DFT results

## HfIn2N3 [P-3m1]
DFT (PBEsol) results
remark: without LO-TO splitting
ω_max(Γ): 390 1/cm

## PdNiRh4La2B2 [I4/mmm]
HSE06 hybrid DFT results
frequency of the lowest Γ-point optical mode (negative values denote imaginary frequencies): 64.77 1/cm

## ordered Sn0.5Ge0.5O [P21]
DFT (PBEsol) results
highest Gamma-point phonon wavenumber of the calculated cell: 491.5 1/cm
ΔH_mix relative to SnO (P213) and GeO (P213): -6.937 meV atom⁻¹

## ordered Ga0.2Al0.8N [Imm2], uniaxial [100] strain of +1%
SG4 results
average volume per atom: 11 Å3/atom

## PbK2Se2O8 [R-3m], under biaxial strain of -2.4% in the (11-20) plane
r2SCAN meta-GGA results
average volume per atom: 15 Å3/atom

## Ti2Zr3Zn [P4/mmm]
PET-OMat-S (machine-learned potential) results
E_f: -0.1 eV/atom

## Pt4Ti3 [I4/mmm]
HSE06 hybrid DFT results
E_f: -1.0 eV/atom

## Nb2Mo4IrGa [Pm]
r2SCAN meta-GGA results
remark: doubtful
electron-phonon coupling constant λ: 1.089
average distance an electron travels between collisions at room temperature: 1.199 nm

## WPbF6 [Fm-3m], using the CaWF6 cell parameters
rSCAN results
computed bandgap energy: 0.0 eV

## CoIrNb [P63/mmc]
TM results
average volume per atom: 14 Å3/atom

## Y2C3N6 [C2/m], under biaxial strain of -3% in the (001) plane
PET-OMAD-S (machine-learned potential) results
average volume per atom: 12 Å3/atom

## ruthenium oxide [P42/mnm], under biaxial strain of -2.25% in the (001) plane
mBEEF results
DOS near EF (about ±0.2 eV): 0.447 states/eV per atom
E_strain: 15.18 meV atom⁻¹
mean in-plane normal stress in the tension-positive convention: -10.86 GPa

## cubic cesium hexabromohafnate
MS-PBEl results
computed lowest direct bandgap: 3.731 eV

## Cd3ZnMg2Se4Te2 [Cm]
DFT (PBEsol) results
computed bandgap energy: 0.6 eV

## RbPbH2 [C2]
MACE-MPA-0 (machine-learned potential) results
remark: without LO-TO splitting
ω_max(Γ): 1289 1/cm

## AuIrTi4 [P4/mmm]
r2SCAN+D3(BJ)-ATM+SOC results
computed bandgap energy: 0.0 eV

## In5N4P [R3m], at 5 GPa
r2SCAN+SOC results
average volume per atom: 17 Å3/atom

## V3TiC4 [Pmm2]
optB86b-vdW results
DOS near EF (about ±0.2 eV): 0.619 states/eV per atom

## AlNiCo2 [P4/mmm]
PET-OMat-S (machine-learned potential) results
average volume per atom: 11 Å3/atom

## BaHfAs2O8 [C2/m]
MACE-MPA-0 (machine-learned potential) results
average volume per atom: 17 Å3/atom

## Ti4NiAu [P4/mmm]
r2SCAN meta-GGA results
average volume per atom: 16 Å3/atom

## PbZr3Ba4O12 [Im-3m], uniaxial [111] strain of +1.6%
r2SCANh results
computed lowest direct bandgap: 3.723 eV
E_strain: 2.588 meV atom⁻¹
applied uniaxial stress (σ > 0 for tension): 3.459 GPa

## GaZn2AgBa [Imm2], at 2 GPa
MACE-MPA-0 (machine-learned potential) results
average volume per atom: 22 Å3/atom

## Al5Cu2Ru3 [P2/m]
r2SCAN meta-GGA results
electron-phonon coupling constant λ: 0.175
average distance an electron travels between collisions at room temperature: 21.78 nm

## ordered LiMg0.5Zn0.5H3 [R3], at 12 GPa
r2SCAN meta-GGA results
average volume per atom: 7 Å3/atom

## Ni2TiCa [P4/mmm]
r2SCAN meta-GGA results
electrical resistivity at 300 K: 20 uOhm cm

## Nb3HfTa4C4 [P1]
DFT (PBEsol) results
density ρ: 12.21 g cm⁻³
nearest-neighbor distance averaged over all atoms: 2.179 Å
unit-cell parameter a: 5.848 Å
b lattice parameter: 5.882 Å
lattice parameter c: 6.224 Å
average bond length from Nb to its 3 closest atoms: 2.195 Å

## Au2YSi2 [I4/mmm], shear strain of +6.75% between the [110] and [001] directions
DFT-LDA results
DOS near EF (about ±0.2 eV): 0.239 states/eV per atom
E_strain: 16.89 meV atom⁻¹
shear stress: 4.445 GPa

## trilithium vanadate [C2/m]
WC results
E_f: -2.4 eV/atom

## RuPt [P4/mmm]
DFT-LDA results
remark: without LO-TO splitting
ω_max(Γ): 217 1/cm

## AlSc2BiN4 [Pmmm]
r2SCAN meta-GGA results
density ρ: 6.586 g cm⁻³
nearest-neighbor distance averaged over all atoms: 2.177 Å
unit-cell parameter a: 3.149 Å
b lattice parameter: 4.709 Å
lattice parameter c: 6.495 Å
mean Bi-site bond distance (CN = 6): 2.446 Å

## SnHfSe2Te2 [P-3m1]
r2SCAN-L results
remark: doubtful: it includes the strain energy of another functional's geometry
E_f: -0.7 eV/atom